Simulation summary

When NiAu₇ [Fm-3m, cubic] is calculated with r²SCAN, the E_form is 0.07 eV atom⁻¹.

When TiMoCN [Pmm2, orthorhombic] is calculated with AM05 (remark: doubtful: it includes the strain energy of another functional's geometry), the E_form is -0.61 eV atom⁻¹.

When HgInSbSe [R3m, rhombohedral] is calculated with HSE (remark: doubtful: it includes the strain energy of another functional's geometry), the E_form is -0.29 eV atom⁻¹.

When Hg6S4SeTe [P3m1] is calculated with PET-OMat-S (machine-learned potential), the E_form is -0.12 eV atom⁻¹.

When Pb3CdS2Se2 [R3m] is calculated with PET-OMAD-S (machine-learned potential), the E_form is -0.52 eV atom⁻¹.

We ran PET-MAD-S 1.6+D3(BJ) (machine-learned potential) on HgZn₃S₃Te [R3m, rhombohedral] and found that its E_form is -0.70 eV atom⁻¹.

We ran GGA-PBEsol on Li₄HCl₂Br [P2/m, monoclinic] and found that its E_form is -1.39 eV atom⁻¹.

We ran DFT-LDA on La₆Ti₃O₂ [I4/mmm, tetragonal] (remark: doubtful: it includes the strain energy of another functional's geometry) and found that its E_form is -0.67 eV atom⁻¹.

We ran PET-OMat-S+D3(BJ) (machine-learned potential) on MgZn₂S₃ [P6₃mc, hexagonal] and found that its E_form is -1.07 eV atom⁻¹.

We ran MS-PBEl on Cu₆Ge₂S [P-62m, hexagonal] (remark: doubtful: it includes the strain energy of another functional's geometry) and found that its E_form is 0.12 eV atom⁻¹.

When Hg₅Zn₂S₇ [I-4m2, tetragonal] is calculated with r²SCAN, the E_form is -0.43 eV atom⁻¹.

When LiCuInAlTe₄ [I-4, tetragonal] is calculated with WC (remark: doubtful: it includes the strain energy of another functional's geometry), the E_form is -0.42 eV atom⁻¹.

We ran HSE on NiPdAg₄ [Pmmm, orthorhombic] and found that its E_form is 0.09 eV atom⁻¹.

We ran r²SCAN on LiBaSb [P6₃/mmc, hexagonal] and found that its E_form is -1.15 eV atom⁻¹.

When TiTaNb₂ [F-43m, cubic] is calculated with r²SCAN, the E_form is 0.05 eV atom⁻¹.

We ran SevenNet-l3i5+D3(BJ) (machine-learned potential) on BeZnI₂Br₂ [C2, monoclinic] and found that its E_form is -0.96 eV atom⁻¹.

We ran DFT-LDA on TiMo₂TaSi₄ [Pmm2, orthorhombic] (remark: doubtful: it includes the strain energy of another functional's geometry) and found that its E_form is -0.38 eV atom⁻¹.

We ran SevenNet-0 (machine-learned potential) on ilmenite CdSnO₃ and found that its E_form is -1.47 eV atom⁻¹.

When Cu₂HfS₃ [P2₁/m, monoclinic] is calculated with PET-OMat-S (machine-learned potential), the E_form is -0.88 eV atom⁻¹.

When AuGa [I4₁/amd, tetragonal] is calculated with PET-OMAD-S (machine-learned potential), the E_form is -0.14 eV atom⁻¹.

When MgGeN₂ [R-3m, rhombohedral] is calculated with PET-OMat-S+D3(BJ) (machine-learned potential), the E_form is -0.56 eV atom⁻¹.

When Ta2PtAg3 [R-3m] is calculated with GGA-PBEsol, the E_form is 0.40 eV atom⁻¹.

When Sc₂RuPd [P4/mmm, tetragonal] is calculated with optB88-vdW, the E_form is -0.87 eV atom⁻¹.

We ran PET-MAD-S 1.6+D3(BJ) (machine-learned potential) on CsRb₂GaF₆ [P-1, triclinic] and found that its E_form is -3.07 eV atom⁻¹.

When Ta₃Mn₃Ir₃Al₂Tl [Imm2, orthorhombic] is calculated with r²SCAN, the E_form is -0.34 eV atom⁻¹.

When K2SiCl6 [Fm-3m] is calculated with N12, the E_form is -1.48 eV atom⁻¹.

We ran GGA-PBEsol on CaMgSe₂ [R-3m, rhombohedral] and found that its E_form is -1.64 eV atom⁻¹.

We ran GGA-PBEsol on Sc6SbAs3Se2 [C2] and found that its E_form is -1.47 eV atom⁻¹.

We ran PET-MAD-S 1.6 (machine-learned potential) on Sn2Ge4SeTe5 [P3m1] and found that its E_form is -0.13 eV atom⁻¹.

We ran GGA-PBEsol on PtAg₂CuAl₄ [P3m1, trigonal] and found that its E_form is -0.34 eV atom⁻¹.

We ran r2SCAN+D3(BJ)+SOC on In₂Ga₂AlAs₅ [R3m, rhombohedral] and found that its E_form is -0.41 eV atom⁻¹.

When TaMoPt₆ [P-6m2, hexagonal] is calculated with SCAN (remark: doubtful: it includes the strain energy of another functional's geometry), the E_form is -0.57 eV atom⁻¹.